According to HSE06 on r2SCAN+rVV10 geometries, a 180° domain wall on the (100) plane of Pca2_1 ZrO2 (with the tetragonal pattern reversed and the polar layers in register, strained across the polar axis by -1.5% along a and 0% along b) (remark: not checked against measurements) has a domain wall energy of 256.6 mJ/m² and a collective domain-wall motion barrier (one step, O crossing the cation plane) of 27.4 mJ/m².
According to r2SCAN+rVV10, the 180° domain wall on (010) in polar orthorhombic (Pca21) HfO2 (with the tetragonal pattern kept and the polar layers in register, strained across the polar axis by +3% along a and 0% along b) (remark: not checked against measurements) has a domain wall energy of 343 mJ/m², a change in polarization across the wall, with oxygen staying in its cation tetrahedron of 94.1 μC/cm2 and an excess thickness due to the domain wall of 11 pm.
According to r2SCAN+rVV10, the 180° DW on (10-10) in wurtzite-type AlN (IDB* boundary on {10-10}, +2% equibiaxial strain ⊥ c) (remark: not checked against measurements) has a domain wall energy of 232.1 mJ/m², an E_a for one-step motion of the whole domain wall, per unit area of 432.5 mJ/m², an activationless field for motion of the whole domain wall at 0 K of 24 MV/cm and a polarization change across the domain wall of 251.0 μC/cm2.